Calculated properties

[DFT-r2SCAN] HfTiW14 in Cmmm, No. 65: Hf 5d electron count per atom (filled states) = 3.3, Hf 5d-band center vs. EF (occupied states) = -2.25 eV, Ti 3d electron count per atom (filled states) = 2.9, Ti 3d-band center vs. EF (occupied states) = -1.60 eV, W 5d electron count per atom (filled states) = 4.9, W 5d-band center vs. EF (occupied states) = -2.74 eV
[r²SCAN shifted to the HSE06 gap] Li7IrO6 in R3, No. 146: computed E_onset − Eg = 0.05 eV, direct absorption edge (α = 10 μm⁻¹) = 1.67 eV, direct contribution to the absorption coefficient at 589 nm = 12 per μm, ideal PCE at 0.5 μm absorber thickness (direct transitions only) = 25.4 %
[DFT-r2SCAN] PdAuF5 in P-1, No. 2: DOS effective mass md* of the conduction band = 5.2 mₑ, effective DOS Nc (T = 300 K) = 3e+20 per cm³, ΔE to next CB (same spin) = 0.57 eV, hole effective mass mp* = 0.86 mₑ, hole DOS effective mass = 2.4 mₑ, NV (300 K) = 9.5e+19 per cm³
[r²SCAN+U] Sr3Mn2AmO8 in Amm2, No. 38: formation enthalpy = -2.79 eV atom⁻¹
[r²SCAN+rVV10] La6Sb3P2Te in C2/m, No. 12: Sb 5p-band center vs. EF (occupied states) = -1.98 eV, P 3p electron count per atom (filled states) = 3.9, P 3p-band center vs. EF (occupied states) = -2.38 eV, Te 5s electron count per atom (filled states) = 1.6, Te 5s-band center vs. EF (occupied states) = -11.87 eV, Te 5p electron count per atom (filled states) = 4.4
[DFT-HSE06] RbAuPo2 in P4/mbm, No. 127: computed bandgap energy = 0.83 eV
[r²SCAN+rVV10] Cs3Eu4Cl12 in Im-3, No. 204, 151Eu Mössbauer effect: δ(Eu) relative to EuF3 = -10.0 mm/s, Eu quadrupole interaction eQV_zz = 5.31 mm/s, electric field gradient Vzz at Eu = 4.23 ×10²¹ V/m², asymmetry parameter η of the Eu EFG tensor = 0.00
[r²SCAN+U shifted to the HSE06 gap] RbFeIrO6 in C2, No. 5: zero-frequency electronic refractive index = 2.50, high-frequency relative permittivity = 6.27, real refractive index (589 nm) = 2.73, birefringence in the long-wavelength limit = 0.588, refractive-index anisotropy at 589 nm = 1.060, direct absorption edge (α = 1 μm⁻¹) = 1.73 eV
[DFT-HSE06] BaTeSe3 in P21/c, No. 14: computed bandgap energy = 0.00 eV
[r²SCAN+rVV10] N2S3O2 in C2/c, No. 15: me* = 4.10 mₑ
[DFT-r2SCAN] Cu2AuGa in I-4m2, No. 119: formation enthalpy = -0.10 eV atom⁻¹
[r²SCAN+rVV10] TlPbGaS3 in Cmcm, No. 63: energy separation between the two highest valence bands = 0.21 eV
[DFT-r2SCAN] Mn6ZnGe6 in P6/mmm, No. 191: magnetic moment at the Mn site = 2.56 μ_B
[DFT-r2SCAN] BaBe(PO4)F in Cc, No. 9: elastic stiffness C46 = -3.1 GPa
[DFT-r2SCAN] LaY2Ni in P4/mmm, No. 123: average net Bader charge per La atom = -0.24 e, average net Bader charge per Y atom = 1.12 e, average net Bader charge per Ni atom = -2.01 e
[DFT-r2SCAN] CsCl-type LaIn in Pm-3m, No. 221: lightness in the CIE L*a*b* color space = 82, CIELAB a* = -5, CIELAB yellow-blue coordinate b* = 2, C* (CIELAB color) = 6
[r²SCAN + SOC] KLiTeCl6 in P312, No. 149: spin splitting ΔEVB = 12 meV, CB spin splitting = 270 meV
[DFT-r2SCAN] HoAu2Si2 in I4/mmm, No. 139: average net Bader charge per Ho atom = 1.70 e, average net Bader charge per Au atom = -0.96 e, average net Bader charge per Si atom = 0.11 e
[DFT-r2SCAN] BiO2 in Pmc21, No. 26: average net Bader charge per Bi atom = 2.26 e, average net Bader charge per O atom = -1.13 e
[r²SCAN+rVV10] Rb2LaBiSe4 in P2/m, No. 10: electron mass parallel to the b-axis = 0.18 mₑ, effective electron mass at 11° to the a* axis = 0.63 mₑ, electron effective mass along a direction 11° from [001] = 1.5 mₑ
[DFT-r2SCAN] Cu2TiAl in P63/mmc, No. 194: Ti quadrupolar coupling constant CQ (absolute value) = 12.5 MHz, highest Ti NQR frequency = 2.67 MHz, electric field gradient Vzz at Al = 3.15 ×10²¹ V/m², asymmetry parameter η of the Al EFG tensor = 0.00, Al quadrupolar coupling constant CQ (absolute value) = 11.2 MHz, highest Al NQR frequency = 3.35 MHz
[r²SCAN+rVV10] AuTa2Se6 in C2/m, No. 12: plasma energy = 2.01 eV, square root of the mean-square Fermi velocity = 3.43 ×10⁵ m/s, bulk resistivity × electron mean free path = 48.3 ×10⁻¹⁶ Ω m², lowest plasma frequency ωp = 0.68 eV, largest intraband plasma frequency = 3.19 eV, ρ0λ along the best axis = 20.7 ×10⁻¹⁶ Ω m²
[DFT-r2SCAN] Ni2PdZn3 in P4/mmm, No. 123: shear modulus μ = 59.3 GPa, Young's modulus E = 159 GPa, Poisson's ratio = 0.34, crystallographic density Dx = 9.40 g/cm³, bulk modulus (K) = 167 GPa, universal elastic anisotropy index = 3.3
[r²SCAN + SOC] MgSb2F8 in C2/m: spin splitting ΔEVB = 0.00 meV, linear spin-splitting coefficient for holes = 0.00 eV Å, CB spin splitting = 0.00 meV, k-linear conduction-band spin-splitting coefficient = 0.00 eV Å
[DFT-r2SCAN] MnRh in Pm-3m: maximum sphere-projected spin moment = 3.89 μ_B [experimental value: MnRh (tetragonal CuAu (L1_0) type, P4/mmm): ordered moment = 2.3 μB (for Mn, 77 K, neutron diffraction)]
[DFT-r2SCAN] Rb3Ac2PuO6 in C2/m, No. 12: me* = 0.46 mₑ
[DFT-r2SCAN] Ca2InSi2 in Cmmm, No. 65: formation enthalpy = -0.50 eV atom⁻¹
[r²SCAN+U] MnRhO4 in I41md, No. 109: unscreened Drude plasma frequency ħω_p = 1.17 eV, lowest unscreened intraband plasma energy over electric-field directions = 0.92 eV, ħω of the lowest plasmon = 9.60 eV, solar absorptance αs (opaque) = 66 %, visible light transmittance of a 10 nm film = 47 %, bandwidth of hyperbolic dispersion = 0.00 eV
[DFT-HSE06] C14H14B2N2NiO8S4 in P-1, No. 2: computed bandgap energy = 2.31 eV
[DFT-r2SCAN] LaYRh2 in P4/mmm, No. 123: La 5d electron count per atom (filled states) = 2.1, La 5d-band center vs. EF (occupied states) = -2.39 eV, La 4f electron count per atom (filled states) = 0.2, La 4f-band center vs. EF (occupied states) = -1.83 eV, Y 4d electron count per atom (filled states) = 1.9, Y 4d-band center vs. EF (occupied states) = -2.42 eV
[DFT-r2SCAN] ZrTiInN in P-3m1, No. 164: Re(ε) at 633 nm = 0.76, imaginary relative permittivity (2nk) at 633 nm = 22
[r²SCAN+U] La2NpO6 in C2/m, No. 12: E above hull = 28 meV/atom, crystallographic density Dx = 7.82 g/cm³